The F_{i} defect in wolfram [Im-3m] (most stable position, F coordination: 4 W, F source: F2(g)) was studied in r2SCAN (remark: not checked against measurements), where its heat of solution without zero-point correction equals 2.87 eV and its solution energy E_sol including zero-point energy equals 2.94 eV.
Within HSE06, K3Au5Pb [Imma] (r2SCAN-optimized geometry with lattice parameters a < c < b) is found to have a vF (Fermi-surface average) of 6.93 ×10⁵ m/s.
Within r²SCAN+rVV10, single W atom on unsupported graphene with one V_C point defect (at the relaxed adatom position) is found to have a QB(W) of 1.29 e, a site-projected moment of W (Hirshfeld scheme) of 1.53 μ_B, a total spin magnetic moment of 2 μ_B and a d_min(W–C) of 1.93 Å.
The reaction Ba* + F* + HI(g) → BaI* + HF(g) at a top Ba atom (originally bonded to 7 F) on BaF2(111) (1.48 nm² cell) was studied in RPBE//r²SCAN+rVV10 (remark: not checked against measurements), where its reaction energy ΔE for taking up the ligand equals -0.11 eV.
Within HSE06-D3(BJ)//r²SCAN+rVV10, the reaction H2(g) + Cl* → H* + HCl(g) (exchange with a surface group; the two bonds swap partners) at a surface Si atom on otherwise H-saturated 4H-SiC(11-20) (neighbouring C atom carrying H, lateral cell area 1.07 nm²) (remark: not checked against measurements) is found to have a pre-reaction adsorption energy, negative when bound of -0.07 eV, an overall reaction energy, from separated reactants to separated products of 0.99 eV, a product-complex energy relative to the separated reactants (products adsorbed, not yet desorbed) of 0.77 eV and an E_des (product) of 0.22 eV.
Within HSE06-D3(BJ)//r²SCAN+rVV10, the reaction O-H* + Ru(acac)3 → O-Ru(acac)2* + Hacac (Ru(acac)3 = tris(acetylacetonato)ruthenium) on amorphous WO3 with 4.1 × 10¹⁴ OH/cm² (model of W native oxide) (simulation cell cross-section 1.46 nm²) (remark: not checked against measurements; one patch of a glass that a learned potential made) is found to have an energy of the separated products relative to the separated reactants of -1.18 eV.
Sn on Ga's site with added H near the interface of amorphous HfO2 on amorphous InGaZnO4 (2.9 Å into the amorphous InGaZnO4 from interface 1) was studied in HISS (remark: one site in one model; shallow levels aren't counted), where its thermodynamically stable charge state for all Fermi levels in the gap of amorphous InGaZnO4 equals 2 e.
Within r²SCAN on HSE06 geometries, Al on Si's site in α-quartz SiO2 [P3221] (charge +1, spin 1, about C2 symmetry, nucleus: O with 2 Si at 1.59 to 1.63 Å, 2.54 Å from the atom with the most spin, mean of 2 alike) (remark: HSE06, which gave the structure, may spread the hole too far) is found to have a nuclear quadrupole coupling constant of ¹⁷O of -4.41 MHz and a site spin magnetisation (Voronoi-cell integration) of 0.084 electrons.
Within optB88-vdW//r²SCAN+rVV10, the reaction [C4H7O]* + Mo(PhEt)2 → [C4H7O]Mo(PhEt)* + PhEt (Mo(PhEt)2 = bis(ethylbenzene)molybdenum) at a full inhibitor layer of butanal (bound by butanal → C4H7O* + ½ H2; 5.9 per nm²), less one molecule per cell, on Mo(110) (clean surface) (simulation cell cross-section 1.54 nm²) (remark: not checked against measurements) is found to have an energy of the separated products relative to the separated reactants of 2.15 eV.
An In atom (neighbours O at 2.06, 2.11, 2.27 and 2.46 Å; H at 1.70 Å; nearest metal Ga at 3.28 Å; 1.7 Å from the defect) at an O vacancy holding one H (charge -1; as H on metal; the missing O was bonded to 3 In and 1 Ga; nearest metals Ga at 1.6 Å, In at 2.2 Å, In at 2.4 Å, In at 2.5 Å and Ga at 3.4 Å) in amorphous In-Ga-Zn-O (In:Ga:Zn = 2:1:2) was studied in LAK on r²SCAN geometries (remark: such values missed their lab check, which had only other elements; a learned potential made the glass; it may ionize in a larger cell; metals trap two of the electrons, and in HSE06 such forms are almost never as stable as charge +1; includes a lasting rearrangement of the glass), where its ¹¹⁵In nuclear quadrupole coupling constant (C_Q) equals -495 MHz and its EFG tensor asymmetry equals 0.51.
Within ωB97M-V//PBE0-D3(BJ), gaseous [AgI]2 is found to have a ground-state spin multiplicity of 1.
Within PBEsol, the band of the wag of CH2 bonded to C and N (mixed with the umbrella of CH3 bonded to C; 3 modes per cell) at the reacting site after the step O-H* + Hf(NEtMe)4 → O-Hf(NEtMe)3* + HNEtMe on germanium (100)-(2×1) surface with one OH group and one hydrogen atom per dimer and the groups lined up on one side of the row (supercell cross-section 1.3 nm²) (remark: the product may have lower forms) is found to have a mean harmonic wavenumber weighted by IR intensity of 1313 1/cm.
A Cl atom (in Cl2Ti; bonded to Ti, and to Ru of the surface; one of 2 alike) of the adsorbed product of the step TiCl3* → TiCl2* + Cl* (earlier: TiCl4 dissociates at its bond to Cl) on bare Ru(0001) slab (surface coverage 0.99 nm⁻²) was studied in r²SCAN+rVV10 (remark: the product may have lower forms), where its Cl–Ti bond length equals 2.34 Å, its Cl–Ru(surf) bond length equals 2.52 Å and its vertical position with respect to the top non-H surface atom prior to adsorption equals 2.6 Å.
Within r²SCAN+rVV10//rev-vdW-DF2, niobium disilicide(11-21) [P6422] (outer planes as cut: NbSi/Si/Si/NbSi at depths of 0.0/0.1/1.5/1.6 Å) (remark: not checked against measurements) is found to have a surface energy of 2.81 J m⁻².
Within B3LYP-D4/C-PCM with 12 explicit outer waters, [Si(C6H4NO2)(OH)3] (solvent: water) (trigonal bipyramidal, singlet, ligand bound by 1 carboxyl O and 1 ring N; ligand, in any protonation state: picolinate) is found to have a mean Si–O_carboxyl distance of 1.749 Å, a mean Si–N_ring bond distance of 2.031 Å, a mean Si–OH bond distance of 1.668 Å, a hydrogen-bond number NHB (donor: solute, acceptor: outer waters) of 3 and a H-bond count with outer waters (solute as acceptor) of 5.
Within r²SCAN-D4/SMD//B3LYP-D4, the breaking of the Ge-Si bond in a cluster model of SiGe, Ge(GeH3)(SiH3)(OH)-SiH3, on reaction with HF2⁻ in the aqueous phase (direct mechanism with no adduct intermediate, 3 additional explicit waters, etchant concentration 1 mol/L) (remark: this method missed its lab check) is found to have a Gibbs free energy of the reactant complex relative to the separated reactants at 25 °C of 14.8 kJ/mol, a ΔG(separated reactants → intermediate) at 25 °C, with the bond cleaved and a new substituent on the central atom of 131.8 kJ/mol, a Gibbs energy ΔG at 25 °C of transition state 2 (3 hydrogen transfers) referenced to infinitely separated reactants of 125.7 kJ/mol and a free energy of the product complex with respect to the isolated reactants at 25 °C of -2.6 kJ/mol.
Within DD-PBE0 on HSE06 geometries, the Be_{Si} defect in elemental silicon-I (charge -1, spin 1/2, about C3v symmetry, nucleus: Si with 4 Si at 2.36 Å, 7.6 Å from the atom with the most spin, mean of 3 alike) (remark: probably depends on the cell's size) is found to have a site spin magnetisation (Voronoi-cell integration) of 0.009 electrons.
gaseous ScBr3 was studied in PBE0-D3(BJ), where its permanent electric dipole moment equals 0.02 D, its orbital energy of the HOMO equals -8.53 eV, its theoretical HOMO–LUMO gap equals 5.31 eV, its vibrational zero-point energy equals 7.0 kJ/mol, its S°_298 equals 358 J/(mol K) and its strongest IR band position (harmonic) equals 387 1/cm.
gaseous MnF4 (name: manganese tetrafluoride) was studied in B2GP-PLYP-D3(BJ)//ωB97X-D3(BJ) (remark: not checked against measurements; spin-contaminated), where its adiabatic ionization energy equals 12.00 eV and its vertical photodetachment energy of the anion equals 7.05 eV.
The Os_{Zr} defect in monoclinic zirconium(IV) oxide (most stable configuration of each charge state) was studied in DD-r²SCAN (remark: the supercell may bias an open shell's anisotropy; not checked against measurements), where its P_min (q = 0), lowest principal value of the elastic dipole tensor Pij (P > 0 for expansion) equals -9.1 eV, its median of the three elastic dipole tensor eigenvalues for the defect with charge 0 (positive when the crystal tends to expand) equals -1.1 eV and its maximum eigenvalue of the elastic dipole tensor Pij for q = 0 (positive = expansive) equals 3.3 eV.
A Zr atom (bonded to 4 N, and to 3 Co of the surface) of intact adsorbed Zr(NMe2)4 on clean Si-Co-Si trilayer-terminated CoSi2(111) (surface coverage 0.91 nm⁻²) was studied in r²SCAN on r²SCAN+rVV10 geometries, where its Bader effective charge of zirconium in the ground state equals 2.12 e, its final-state partial charge on Zr from Bader analysis, including the charge of the core hole equals 1.78 e and its Bader electrons gained by the adsorbate upon core-hole creation (overestimates the charge transfer) equals 1.12.
Within r2SCAN, the antipolar Pbca phase of HfO2 with 6.25% Ce substitution on the cation sublattice (epitaxially strained to the (111) plane of the polar phase at +1% biaxial strain, in its own lowest-energy orientation, single Hf30Ce2O64 SQS) (remark: not checked against measurements) is found to have an energy referenced to the polar Pca21 film of -8.2 meV per formula unit.
Within r2SCAN, an O atom (bonded to 4 In; 3.25 Å from the defect) at interstitial H (charge -1; as a hydroxyl; nearest metals In at 2.4 Å, In at 2.6 Å, In at 2.7 Å, In at 2.8 Å and Ga at 3.1 Å) in amorphous In-Ga oxide (In:Ga = 2:1) (remark: not checked against measurements; a learned potential made the glass; metals trap two of the electrons, and in HSE06 such forms are almost never as stable as charge +1; without the cell's charged background, about 0.2 eV higher per unit of positive charge; with the core hole its sign may differ) is found to have an initial-state O 1s binding energy relative to the average for oxygen in the defect-free film of 0.09 eV and an initial-state O 1s core-level binding energy shift relative to the same atom in the defect-free structure of 0.30 eV.
Within rev-vdW-DF2, Ru substituting for one Al atom in the outermost atomic layer of Al-terminated RuAl(100) (remark: this method missed its lab check on pure metals; magnetic, but relaxed without spin; reference state: magnetic, but relaxed without spin) is found to have a segregation energy ΔE_seg referenced to a like site 5.8 Å beneath the surface (negative values favour this site) of 0.50 eV.
Al migration by the vacancy mechanism in TaN [P-6m2] (on N's site, paired with a vacancy of N) was studied in optB86b-vdW on r²SCAN geometries (remark: the same calculation in r2SCAN missed its lab check; may not be converged with the cell's size; an upper bound), where its diffusion activation energy at constant vacancy concentration equals 3.00 eV.
Within r²SCAN+rVV10, an unsupported 8-cation-layer (101) slab cleaved from ferroelectric o-HfO2 (Pca21) (biaxially strained by +3%, bare surfaces, polar axis [001]) (remark: not checked against measurements; it may have no barrier to the lower form; only metastable) is found to have a mean nearest-neighbor cation–anion distance in cation layer 1 from the polarization's positive face of 2.032 Å, a mean nearest-neighbor cation–anion distance in cation layer 2 from the polarization's positive face of 2.119 Å, a mean nearest-neighbor cation–anion distance in cation layer 3 from the polarization's positive face of 2.127 Å, a mean nearest-neighbor cation–anion distance in cation layer 4 from the polarization's positive face of 2.119 Å, a mean nearest-neighbor cation–anion distance in cation layer 5 from the polarization's positive face of 2.127 Å and a mean nearest-neighbor cation–anion distance in cation layer 6 from the polarization's positive face of 2.157 Å.
Within rev-vdW-DF2, the reaction Mo((CH3)3CN)(NH)* → Mo((CH3)3CN)N* + H* on Mo/N-terminated β-Mo2N(001) (remark: this method missed its lab check; the program warned about an electronic state) is found to have an intrinsic activation energy of the surface step, from the adsorbed reactant of 1.46 eV.
An O atom (bonded to 2 Ga and 1 Zn at 1.82 to 2.10 Å) in amorphous InGaZnO4 of low density (4.75 g/cm³) (defect-free, quenched sample 8) was studied in r2SCAN (remark: such values missed their lab check; a learned potential made the glass), where its C_Q(¹⁷O) equals 4.94 MHz and its EFG tensor asymmetry equals 0.72.
the WCl5···Si(O)(OSiH3)2 pre-reactive complex leading to W(OSiCl(OSiH3)2)Cl4 in the gas phase (doublet; second reactant: a molecular model of a silanone, which is an Si=O; surface modeled: silica) was studied in r²SCAN-D4//ωB97X-D3(BJ) (remark: not checked against measurements; strong spin-orbit coupling is left out), where its enthalpy at 298 K with respect to the infinitely separated reactants equals -63.2 kJ/mol.
An O atom (bonded to 3 In; 3.00 Å from the defect) at an O vacancy holding one H (charge -1; as H on metal; the missing O was bonded to 4 In; nearest metals In at 1.9 Å, In at 2.4 Å, In at 2.7 Å, In at 2.9 Å and In at 3.5 Å) in amorphous In-Ga-Zn-O (In:Ga:Zn = 2:1:1) was studied in r2SCAN (remark: such values missed their lab check; a learned potential made the glass; it may ionize in a larger cell; metals trap two of the electrons, and in HSE06 such forms are almost never as stable as charge +1), where its C_Q(¹⁷O) equals 4.27 MHz and its EFG tensor asymmetry equals 0.42.
Within r²SCAN+rVV10, NaCl-type AlN with 12.5% Ca and 12.5% Ti substitution on the cation sublattice (zero stress, one Al36Ca6Ti6N48 special quasirandom structure (SQS)) is found to have an effective number of nearest neighbors of Al of 5.7, a mean interatomic distance from Al to its bonded neighbors of 2.051 Å, an effective number of nearest neighbors of Ti of 5.7, a mean interatomic distance from Ti to its bonded neighbors of 2.067 Å, an effective number of nearest neighbors of Ca of 5.9 and a mean interatomic distance from Ca to its bonded neighbors of 2.240 Å.
Within HSE06-D3(BJ)//r²SCAN+rVV10, the reaction [C2H3O2]* + MoCp2H2 → H* + [C2H3O2]MoH(C5H5)2* (MoCp2H2 = bis(cyclopentadienyl)dihydridomolybdenum) at a full inhibitor layer of acetic acid (bound by AcOH + OH* → C2H3O2* + H2O; 5.4 per nm²), less one molecule per cell, on amorphous Al2O3 film surface with an areal OH density of 7.2/nm² (simulation cell cross-section 1.11 nm²) (remark: not checked against measurements; one patch of a glass that a learned potential made; the reference layer relaxed to a lower form; the slab has a lower form) is found to have a ΔEr for forming the adsorbed products from the non-interacting reactants of 1.20 eV.